Q: What does r2SCAN meta-GGA give for the (110) surface of TiTaNbRh (space group F-43m) (4.5 Å film)?
A: The work function is 4.31 eV.

Task: estimate the r2SCAN meta-GGA result for Li3OsO4 (space group C2/m) (remark: not the ground state).
Answer: formation energy -1.76 eV/atom

Task: estimate the r2SCAN meta-GGA result for Hf2TiGeO8 (space group Cmmm).
Answer: lattice constant a 6.542 Å, lattice constant b 6.634 Å and lattice constant c 6.169 Å

Q: What does DFT-LDA give for the (11-20) surface of K2CuIrH6 (space group P-3m1) (11.3 Å film)?
A: The electron affinity is 2.33 eV.

Task: estimate the DFT (PBEsol) result for the MgScIrNi (110) surface (space group F-43m) (11.0 Å film).
Answer: surface energy 1.71 J/m2

Task: estimate the PET-OMat-S (machine-learned potential) result for Fe4Pd4Ni5 (space group I4/m).
Answer: elastic constant C44 99.65 GPa, Poisson's ratio (Hill average) 0.337, longitudinal speed of sound in a polycrystal 5.146 km/s, transverse speed of sound in a polycrystal 2.549 km/s and elastic Debye temperature 365.3 K

Q: What does r2SCAN meta-GGA give for Cd4ZnS4Se (space group Imm2)?
A: The lattice constant a is 4.105 Å, the lattice constant b is 4.105 Å and the lattice constant c is 29.38 Å.

Task: estimate the r2SCAN meta-GGA result for Re on a lattice site (11-fold site) in ω-titanium (1 in 36).
Answer: substitution energy -0.34 eV

Q: What does DFT (PBEsol) give for the (110) surface of RaF2 (space group Fm-3m) (4.5 Å film)?
A: The ionization energy is 6.62 eV.

Q: What does DFT (PBEsol) give for the Nb4CuGaC2 (11-20) surface (space group P-6m2) (7.8 Å film)?
A: The surface energy is 2.75 J/m2.

Task: estimate the OFR2 result for the TaNbW6 (010) surface (space group Imm2) (11.2 Å film).
Answer: work function 4.68 eV

Q: What does r2SCAN meta-GGA give for substitutional Mn on the Co site in La2Co2Si (space group R-3m) (1 in 14)?
A: The density of states within about 0.4 eV of the Fermi level is 0.885 states/eV per atom, the spin polarisation near the Fermi level is -12.18 %, the net spin moment of the cell is 10.82 μB and the largest spin moment on one atom is 3.129 μB.

Task: estimate the r2SCAN meta-GGA result for a sheet of MnSnSe4 (space group P2/m) (3 layers) (remark: doubtful).
Answer: work function 5.85 eV

Q: What does DFT (PBEsol) give for Ca2MgS3 (space group Immm) (remark: doubtful)?
A: The mean electron effective mass is 0.42 m_e.

Task: estimate the DFT-LDA result for the PbCd2Se3 (010) surface (space group C2/c) (12.3 Å film) (remark: doubtful: it includes the strain energy of another functional's geometry).
Answer: surface energy 0.52 J/m2

Task: estimate the HSE06 hybrid DFT result for substitutional Sn on the Si site in Fe4IrCoSi2 (space group P-4m2) (1 in 8).
Answer: density of states within about 0.4 eV of the Fermi level 0.238 states/eV per atom, spin polarisation near the Fermi level 18.84 %, net spin moment of the cell 48 μB and largest spin moment on one atom 3.190 μB